{"formula": "ZrWO5", "sg": "Pm", "xc": "PBEsol", "enthalpy of formation [eV atom⁻¹]": -2.67}
{"formula": "MoSSe", "case": "sheet, +1.2% uniaxial strain along a shortest lattice vector", "xc": "PBE", "remark": "doubtful", "conduction band minimum below the vacuum level [eV]": 3.80}
{"formula": "V2GaN", "sg": "P6_3/mmc", "case": "under uniaxial strain of +2% in the [0001] direction", "xc": "PBE", "lattice parameter a [Å]": 2.901, "cell length c [Å]": 13.02, "D_calc [g/cm3]": 6.493, "average distance from each atom to its closest neighbor [Å]": 2.185, "shortest bond length from N to its first coordination sphere [Å]": 2.003, "distance from nitrogen to the furthest atom in its first coordination sphere [Å]": 2.003, "observed": "unstrained V2GaN (Cr2AlC type, P63/mmc): c = 12.93 Å"}
{"formula": "GeC3O8", "sg": "C2", "case": "+3% biaxial strain in the (001) plane", "xc": "HSE06@PBE", "calculated smallest direct gap [eV]": 6.479}
{"formula": "RbKAu6S4", "sg": "Cm", "xc": "HSE06@PBE", "calculated smallest direct gap [eV]": 2.320}
{"formula": "Ga3AlAs4", "sg": "Cm", "case": "(001)-plane biaxial strain: -1%", "xc": "MACE-MPA-0 (machine-learned potential)", "average volume per atom [Å3/atom]": 23.3}
{"formula": "zinc-blende SiGe", "sg": "F-43m", "xc": "PBE", "relative energy E_rel (reference: Cm structure) [meV atom⁻¹]": 8.36}
{"formula": "NiAgCu2", "sg": "P4mm", "xc": "r2SCAN", "average vF [10⁵ m/s]": 5.265}